Computed values

Within HSE12, a (110) slab of monoclinic strontium zirconium oxide SrZrO₃ (space group C2/c, no. 15) (11.1-Å-thick slab) is found to have an ionization energy of 5.88 eV. A (101̄1) slab of trigonal sodium thorium phosphide Na₂ThP₂ (space group P3̄m1, no. 164) (10.1-Å-thick slab) was studied in HSE06, where its ionization energy equals 3.83 eV. Within r2SCAN, Si substituting for C (SiC) in a sheet of LiCN₄H₂O (substituted fraction x = 1/4) (remark: doubtful) is found to have an ionization energy of 5.41 eV. A (112̄0) slab of trigonal Al₂GaN₂P (space group P3m1, no. 156) (8.3-Å-thick slab) was studied in r2SCAN, where its ionization energy equals 4.86 eV. A (110) slab of orthorhombic ordered Cd₀.₅Zn₀.₅S (space group Pmn2₁, no. 31) (10.2-Å-thick slab) was studied in N12-SX, where its ionization energy equals 6.43 eV. The (100) surface of CsRbBi2S4 (space group C2) (7.8 Å film) was studied in HSE06, where its ionization energy equals 4.63 eV. Within r2SCAN, a 2D slab of monoclinic Zr₃S₂Se₃Te (space group Cm, no. 8) (2L) is found to have an ionization energy of 5.39 eV. The (010) surface of Cs4RuO4 (space group C2/m) (13.2 Å film) was studied in HISS, where its ionization energy equals 4.45 eV. Within HSE06, a (112̄0) slab of trigonal cesium sodium iron hydride Cs₂NaFeH₆ (space group P3̄m1, no. 164) (6.2-Å-thick slab) is found to have an ionization energy of 3.43 eV. A (112̄0) slab of rhombohedral ordered Cd₀.₈Zn₀.₂Se₀.₄Te₀.₆ (space group R3m, no. 160) (6.6-Å-thick slab) was studied in HSE06, where its ionization energy equals 5.93 eV. A (010) slab of orthorhombic intermetallic Cs₂PdBi₂ (space group Cmcm, no. 63) (7.6-Å-thick slab) was studied in r2SCAN, where its ionization energy equals 2.46 eV. A (100) slab of tetragonal silver thallium iodide AgTlI₂ (space group I4/mcm, no. 140) (4.1-Å-thick slab) was studied in sX-LDA, where its ionization energy equals 6.33 eV. A (100) slab of monoclinic magnesium zinc oxide MgZn₅O₆ (space group C2/m, no. 12) (12.8-Å-thick slab) was studied in PBEsol, where its ionization energy equals 5.14 eV. Within HSE06, a (010) slab of monoclinic tin germanide SnGe₅ (space group P2₁/m, no. 11) (H-terminated 8.2 Å slab) is found to have an ionization energy of 4.72 eV. The (001) surface of Ba2PbF6 (space group Immm) (12.8 Å film) was studied in SOGGA, where its ionization energy equals 5.20 eV. The (010) surface of Cd3Se2Te (space group Cc) (7.6 Å film) was studied in vdW-DF-cx, where its ionization energy equals 5.62 eV. A (112̄0) slab of rhombohedral ordered Mg₀.₄Cd₀.₆S (space group R3̄m, no. 166) (3.8-Å-thick slab) was studied in PBEsol, where its ionization energy equals 5.51 eV. A (101) slab of tetragonal ZnEuSbF (space group P4/nmm, no. 129) (7.7-Å-thick slab) was studied in HSE12 (remark: doubtful: this k-mesh is coarse for a metal), where its ionization energy equals 4.36 eV. Within HSE06, a (112̄0) slab of rhombohedral ordered InP₀.₂₅Sb₀.₇₅ (space group R3m, no. 160) (4.5-Å-thick slab) is found to have an ionization energy of 5.31 eV. The (010) surface of Ag2GeS3 (space group Cc) (18.1 Å film) was studied in r2SCAN, where its ionization energy equals 5.99 eV. The (11-20) surface of CsHSe (space group R3m) (11.2 Å film) was studied in LDA, where its ionization energy equals 4.18 eV. A (112̄0) slab of trigonal ordered In₀.₂₅Al₀.₇₅As (space group P3m1, no. 156) (8.2-Å-thick slab) was studied in HSE06, where its ionization energy equals 5.81 eV. The (001) surface of HfFe4Ge6 (space group I-42m) (13.0 Å film) was studied in LAK, where its ionization energy equals 5.16 eV. Within HSE06, a (010) slab of monoclinic ordered Mg₀.₅Cd₀.₅Te (space group Cm, no. 8) (11.4-Å-thick slab) is found to have an ionization energy of 6.05 eV. Within HSE06, a (112̄0) slab of trigonal NaKPH (space group P3m1, no. 156) (9.9-Å-thick slab) is found to have an ionization energy of 3.38 eV. The (001) surface of Sr3SiO (space group Pnma) (7.0 Å film) was studied in HSE12s, where its ionization energy equals 1.97 eV. A (112̄0) slab of trigonal strontium magnesium phosphide SrMg₅P₄ (space group P3̄m1, no. 164) (6.3-Å-thick slab) was studied in r²SCAN+D3(BJ)-ATM, where its ionization energy equals 4.54 eV. The (100) surface of CuInTe2 (space group Pmn21) (8.8 Å film) was studied in LDA, where its ionization energy equals 4.81 eV. A (112̄0) slab of rhombohedral hafnium platinum nickel silicide Hf₂PtNiSi₂ (space group R3m, no. 160) (10.4-Å-thick slab) was studied in HSE06, where its ionization energy equals 4.14 eV. The (11-20) surface of CsAgTeCl6 (space group P312) (3.5 Å film) was studied in LDA, where its ionization energy equals 6.02 eV. Within BEEF-vdW, a (100) slab of orthorhombic strontium zinc oxide SrZnO₂ (space group Pnma, no. 62) (14.5-Å-thick slab) is found to have an ionization energy of 5.27 eV. Within r2SCAN, a 2D slab of monoclinic bismuth indium telluride BiInTe₃ (space group P2₁/m, no. 11) (1-layer) is found to have an ionization energy of 5.34 eV.